With r2SCAN+rVV10, we obtain for polar orthorhombic (Pca21) Hf0.5Zr0.5O2 with Mg on 9.38% of the cation sites and compensating vacancies on 4.69% of the O sites (stress-free, one quasi-random Zr15Hf14Mg3O61 cell) an average Z*_Born(Mg) of 2.28 e, an average Z*_Born(Hf) of 5.11 e, an average Z*_Born(Zr) of 5.28 e and an average Z*_Born(O) of -2.58 e.

With RPBE//rev-vdW-DF2, we obtain for CH3CH2CH2CH2 on the mixed aluminum/nickel-terminated NiAl (110) surface (remark: the same calculation in rev-vdW-DF2 missed its lab check) a formation energy (reference species: CH4(g), H2(g)) of 3.94 eV.

Calculations on the aqueous cleavage of the Si-N bond of Si(CH2SiH3)(OH)2-NHSiH3 (a cluster model of SiCN) by water (3 further explicit waters, in pure water, direct path with no adduct) with ωB97M-V/C-PCM//B3LYP-D4 (remark: this method missed its lab check; the change with temperature is unreliable; ωB97M-V's Si-N barriers are far below those from measured etch rates) yield a log10 of the reaction rate per bond in 1/s from the Eyring equation for pure water at 80 °C of -3.9 and a log10 of the reaction rate per bond in 1/s from the Eyring equation for pure water at 160 °C of -2.4.

Calculations on the mean line of the regular O atoms inside the amorphous SiO2 in a stack of all-amorphous Y2O3-on-SiO2 stack with r2SCAN ΔSCF on HSE06 geometries (remark: one small model of the interface; includes this model's interface dipole) yield an O 1s BE vs. amorphous Y2O3 VBM (calibrated to one measured line) of 531.04 eV.

With r2SCAN+rVV10, we obtain for tetragonal (P42/nmc) HfO2 co-doped with Y on 12.5% and Ge on 6.25% of the cation sites, with compensating vacancies on 3.12% of the O sites (no applied stress, one SQS realization with cell contents Hf26Y4Ge2O62) (remark: the tetragonal cell is distorted, and is tetragonal only on average) an effective coordination number around Y of 7.2, a mean interatomic distance from Y to its bonded neighbors of 2.298 angstrom, an effective coordination number around Hf of 6.7, a mean interatomic distance from Hf to its bonded neighbors of 2.137 angstrom, an effective coordination number around Ge of 4.0 and a mean interatomic distance from Ge to its bonded neighbors of 1.775 angstrom.

With HSE, we obtain for Ge on C's site next to a vacancy of C in C (space group Fd-3m) (in its lowest form at each charge) a formation energy relative to the unstrained crystal at -1.5% hydrostatic volume strain, defect charge 0 of 230 meV, a formation energy relative to the unstrained crystal at +1.5% hydrostatic volume strain, defect charge 0 of -230 meV, a change in defect formation energy at -2% biaxial strain in the (001) plane, most favorable orientation, charge state 0 of 506 meV, a change in defect formation energy at +2% biaxial strain in the (001) plane, most favorable orientation, charge state 0 of -569 meV, an E_form(ε = -1%) − E_form(ε = 0), uniaxial σ ∥ [110], q = 0, lowest-energy orientation of -16 meV and an E_form(ε = +1%) − E_form(ε = 0), uniaxial σ ∥ [110], q = 0, lowest-energy orientation of -282 meV.

Calculations on the reaction Ru(CH2CHCHCH2)(CO)3(g) + 4 O2(g) → Ru(s) + 4 CO2(g) + 3 CO(g) + 3 H2(g) with rev-vdW-DF2 (remark: this method missed its lab check, putting depositions too far uphill) yield an electronic energy change of the reaction, ΔE of -13.47 eV, a reaction free energy at 200 °C with each gas at 1 bar of -17.02 eV, a reaction free energy at 300 °C with each gas at 1 bar of -17.64 eV and a reaction free energy at 400 °C with each gas at 1 bar of -18.26 eV.

Calculations on the cleavage of the germanium–hydrogen bond by aqueous F⁻ in germanium modeled as a GeH2(GeH3)–H cluster (adduct-free direct pathway, 1 M etchant, 3 added explicit waters) with DLPNO-CCSD(T)/CBS//B3LYP-D4 plus ωB97M-V/SMD solvation (remark: this method missed its lab check; the change with temperature is unreliable; ωB97M-V's barriers for Ge and SiGe are far above those from measured etch rates) yield a log10(k_Eyring/s⁻¹) per bond at 80 °C with 1 mol/L etchant of -17.0.

With RPBE//r2SCAN+rVV10, we obtain for the etch step *WO + *O → WO2(g) (the W is an adatom, and takes O from the terrace) on W(110) with a terrace O coverage of 3.5 nm⁻² (surface area of 1.13 nm² per cell) (remark: not checked against measurements) an Ea of 0.63 eV, an activation energy of the reverse reaction, measured from an intermediate of 0.21 eV and an overall barrier including desorption (largest rise from any state to a later one) of 4.64 eV.

Calculations on an O vacancy near the SiO2/Si3N4 interface (d = 1.4 Å from interface 2 into a-SiO2, local coordination 2 × Si) with TASK (remark: one site in one model; shallow levels aren't counted; the defect moves or rebonds away from this site) yield a most stable charge state over the full EF range of the a-Si3N4 bandgap of 0.00 e.

Calculations on the fluorite-type NiSi2(111)/Cl (8 nm⁻²)/NiSi2(111) junction with both leads Si-terminated (aligned leads with parallel close-packed rows, layers given bottom to top) with LAK + Landauer transport (remark: the same calculation in r2SCAN missed its lab check on sharp joins of pure metals; an idealized interface) yield a RA product of 55.8 fΩ m², a mean electron reflection probability of 96.9 % and a Landauer G/A of 0.01735 ×10¹⁵ S/m².

Calculations on W in bcc Mo (at the Σ7 (321)[-111] STGB) (on Mo sites, solute coverage 5.38 atoms/nm²) with r²SCAN (remark: the solute's site lies off the boundary plane) yield a nearest-neighbor W-Mo distance (shortest) of 2.70 angstrom, a nearest-neighbour W–W spacing (minimum) of 2.73 angstrom, a Bader charge of the W solute of -0.12 e and a normal expansion relative to the clean grain boundary of 0.00 angstrom.